Calculated properties

Formula; Symmetry; System; Method; Calculated electronic band gap [eV]; lab value
SnHfCa2O6; Amm2, No. 38; -; GGA-PBEsol; 3.2; -
Li4NBr; P-43m, No. 215; -; HSE; 1.4; -
YGa2N3; Immm; -; rev-vdW-DF2; 0.7; -
Zn2STe; P3m1, No. 156; -; HSEsol; 1.2; ZnS0.5Te0.5 (alloy): band gap 2.36 eV
AlWHf; P-6m2, No. 187; -; r²SCAN; 0.0; -
Na2CO3; C2/m; -; rSCAN; 4.5; -
GaInP2; P3m1, No. 156; on the lattice of InGaAs2; GGA-PBE; 0.0; unstrained In0.5Ga0.5P (alloy): band gap 1.99 eV (13 K, direct)
gold dioxide; Fmmm, No. 69; -1.5% biaxial strain in the (001) plane; r²SCAN+rVV10; 0.0; -
GeSi2N4; P21/m; +0.8% uniaxial strain along [001]; PBE0@PBE; 5.7; -
tungsten ditelluride; -; nanosheet; PW91; 1.1; -
Mg3SSeTe; P3m1; -; PBE+D3(BJ); 1.5; -
AsSbSTe2; -; nanosheet, +1% biaxial strain in its plane; PBE0@PBE; 1.7; -